ordered Hf$_{0.5}$Zr$_{0.5}$Se$_{2}$ (P2$_{1}$/m), atomically thin sheet, 1 monolayer by DFT-LDA => electron affinity 5.38 eV
W4S7Se (P3m1), neutral W vacancy (site 4 of 4), 48-atom cell by PBE+D3(BJ) (remark: doubtful) => net spin moment of the cell 0.123 μB, largest spin moment on one atom 0.014 μB
GaAlAs2 (Pmn21), Pb substituting for Al, 1 in 8 by DFT-LDA (remark: doubtful) => net spin moment of the cell 0.000 μB, largest spin moment on one atom 0.000 μB
tantalum nitride (Ta$_{4}$N$_{5}$) (I4/m), (001) surface, 4.3 Å thick by DFT (PBE) (remark: doubtful) => density of states within about 0.2 eV of the Fermi level 0.139 states/eV per atom
Au$_{2}$AgPd intermetallic (P$\bar{6}$m2), (11$\bar{2}$0) surface, 8.7 Å thick by r2SCAN meta-GGA => density of states within about 0.2 eV of the Fermi level 0.487 states/eV per atom
ordered Sc$_{0.75}$In$_{0.25}$N (R$\bar{3}$m) by DFT (PBEsol) => lattice constant a 3.207 Å, lattice constant c 31.10 Å, density 5.499 g/cm³, mean distance to the nearest neighbour 2.246 Å, mean distance from Sc to its 6 nearest neighbours 2.245 Å
TiB (Pnma), (010) surface, 4.6 Å film by PET-MAD-S 1.6 (machine-learned potential) => surface energy 3.29 J/m²
cobalt iron silicide (Co$_{2}$FeSi) (Fm$\bar{3}$m), neutral iron on the cobalt site, calculated in a cell of 32 atoms by DFT (PBEsol) => net spin moment of the cell 42.52 μB, largest spin moment on one atom 2.708 μB
L11 NiCu, (10$\bar{1}$0) surface, 3.6 Å thick by DFT (PBEsol) => surface energy 2.34 J/m²
ordered TaNSe$_{0.75}$S$_{0.25}$ (I4mm) by PET-OMat-S (machine-learned potential) => volume 13.9 Å³ per atom
ordered Ge$_{0.5}$Si$_{0.5}$O$_{2}$ (P$\bar{4}$2$_{1}$m), neutral silicon on the germanium site, calculated in a cell of 24 atoms by DFT (PBEsol) => mean outward shift of the defect site's first shell of neighbours -0.066 Å, largest shift of a host atom 0.084 Å
LiFeAs, (100) film, about 8 Å thick, with Ag for the outermost Li by DFT-LDA => net moment 0.48 μB per atom